monoclinic ZrO2 (P21/c), C on O's site next to N on O's site, charge 0, spin 1/2, on the O site with 4 Zr at a mean 2.21 Å and the O site with 3 Zr at a mean 2.09 Å, about C1 symmetry, nucleus: Zr with 6 O at 2.08 to 2.21 Å and 1 C at 2.46 Å, 3.04 Å from the atom with the most spin by HSE06 (remark: this charge is never the stable one; the isotropic part lacks core polarization) -> ⁹¹Zr anisotropic hyperfine coupling constant b (A∥ = a + 2b) -10.3 MHz
hafnium zirconate (Pc, monoclinic), substitutional F impurity at the O site neighboring a substitutional La impurity at the Hf site, polar orthorhombic phase, Hf and Zr in alternate (001) planes, charge +1, spin 1/2, on the O site with 1 Hf and 2 Zr at a mean 2.11 Å, about C1 symmetry, nucleus: Zr with 7 O at 2.02 to 2.29 Å, 4.02 Å from the atom with the most spin by r2SCAN on HSE06 geometries (remark: a lower, rearranged state exists; the isotropic part lacks core polarization; in a test radical the isotropic part was over 25% off the all-electron value) -> ⁹¹Zr anisotropic hyperfine coupling constant b (A∥ = a + 2b) -5.71 MHz